DFT results

zinc-blende GaP (space group F-43m), O on P's site next to Si on Ga's site, charge +1, spin 1/2, about Cs symmetry, nucleus: P with 4 Ga at 2.33 to 2.37 Å, 2.33 Å from the atom with the most spin, mean of 2 alike
functional: r2SCAN on HSE06 geometries
remark: this charge is never the stable one; the isotropic part lacks core polarization
A<sub>iso</sub>(³¹P): 54.7 MHz
b(³¹P) (A∥ = a + 2b): 10.6 MHz